Pb2CdO2I2 (C2/m, monoclinic) / r2SCAN+rVV10 / hole effective mass along a* 0.70 m_0 / hole effective mass along the b axis 2.1 m_0 / mh* (∥ c) 2.1 m_0
Ca2Ir2ZnAl3 (Cm, monoclinic) / r2SCAN / Ca 3d partial density of states at the Fermi level per eV per Ca atom 0.31 / Ir 5d partial density of states at the Fermi level per eV per Ir atom 0.38 / Zn 3d partial density of states at the Fermi level per eV per Zn atom 0.016 / Al 3p partial density of states at the Fermi level per eV per Al atom 0.56
V2WRu (Fm-3m, cubic) / r2SCAN / rigidity modulus 128 GPa / Young's modulus E 332 GPa / Poisson ratio (ν) 0.29 / mass per unit volume 11.6 g/cm3 / bulk modulus (K) 269 GPa / universal anisotropy 0.32
Ag3Bi4O12 (Im-3) / r2SCAN / Ag 4d partial density of states at the Fermi level per eV per Ag atom 0.25 / Bi 6s partial density of states at the Fermi level per eV per Bi atom 0.17 / Bi 6p partial density of states at the Fermi level per eV per Bi atom 0.053 / O 2p partial density of states at the Fermi level per eV per O atom 0.22
Cu5Si2Se7 (C2, monoclinic) / r2SCAN / worst-axis ρ0λ 60.9 ×10⁻¹⁶ Ω m²
Sc2IrPd (P4/mmm, tetragonal) / r2SCAN / Sc 3d electron count per atom (filled states) 1.8 / Sc 3d-band center vs. EF (occupied states) -2.80 eV / Ir 5d electron count per atom (filled states) 8.1 / Ir 5d-band center vs. EF (occupied states) -2.97 eV / Pd 4d electron count per atom (filled states) 9.3 / Pd 4d-band center vs. EF (occupied states) -3.82 eV
Na2TiSe3 (C2/m, monoclinic) / r2SCAN shifted to the HSE06 gap / calculated absorption onset energy minus bandgap 0.29 eV / energy at which direct absorption first reaches 10 per micrometre 1.96 eV / direct-transition absorption coefficient α(589 nm) 41 per μm / ideal solar conversion efficiency of a 0.5 micron thick PV cell without phonon-assisted absorption 21.1 %
YNiRhGa2 (I-4m2) / r2SCAN / Y 4d partial density of states at the Fermi level per eV per Y atom 0.80 / Ni 3d partial density of states at the Fermi level per eV per Ni atom 0.33 / Rh 4d partial density of states at the Fermi level per eV per Rh atom 0.36 / Ga 4s partial density of states at the Fermi level per eV per Ga atom 0.032 / Ga 4p partial density of states at the Fermi level per eV per Ga atom 0.29
Ba2YF7 (P21/c, monoclinic) / r2SCAN + spin-orbit coupling / spin-orbit-induced spin splitting in the valence band 0.00 meV / spin-splitting parameter α of the valence band 0.00 eV Å / energy separation of the spin-split conduction bands 0.00 meV / conduction-band spin-splitting constant α 0.00 eV Å
Th2Pt4BeSi3 (P-4m2, tetragonal) / r2SCAN / real part of the dielectric function at 633 nm 0.83 / imaginary dielectric function ε2(633 nm) 13
K3La2AcS6 (C2/m) / r2SCAN+rVV10 / formation energy -2.20 eV atom⁻¹
trigonal Bi2Ge2Te5 / r2SCAN+rVV10 / rigidity modulus 21.0 GPa / Young's modulus E 51.5 GPa / Poisson ratio (ν) 0.23 / mass per unit volume 7.07 g/cm3 / bulk modulus (K) 28.8 GPa / universal anisotropy 1.8; vs lab value: density 7.244 g/cm³ (trigonal, calculated from lattice parameters)
Ca2PtGe2 (C2/m, monoclinic) / r2SCAN / Pt 5d electron count per atom (filled states) 9.1 / Pt 5d-band center vs. EF (occupied states) -3.46 eV / Ge 4s electron count per atom (filled states) 1.6 / Ge 4s-band center vs. EF (occupied states) -8.45 eV / Ge 4p electron count per atom (filled states) 3.4 / Ge 4p-band center vs. EF (occupied states) -2.50 eV
Sr2CaBiN (P4/mmm) / r2SCAN+rVV10 / ΔE_hull 16 meV/atom / atomization energy per atom 3.83 eV atom⁻¹ / mass per unit volume 5.50 g/cm3 / ΔHf (incl. SOC) -1.126 eV atom⁻¹
Nb2CuSi2 (Immm, orthorhombic) / r2SCAN (remark: metallic, and in good metals electrons carry most of the heat) / Wiedemann–Franz electronic thermal conductivity at 300 K 31 W m-1 K-1 / Pugh ratio (K/G) 1.77 / longitudinal sound velocity 7.04 km/s / transverse sound velocity 3.99 km/s / mean sound velocity vm 4.44 km/s / θD 542 K / minimal lattice thermal conductivity (k_min) 1.4 W m-1 K-1
KRaSiO3(OH) (P21) / HSE06 / calculated minimum direct energy gap 5.39 eV / calculated E_gap with SO coupling 5.33 eV / calculated direct band gap with SOC 5.35 eV